When HgTiO3 (Imma, orthorhombic) is calculated with DFT (PBEsol), the volume is 11.3 Å³/atom.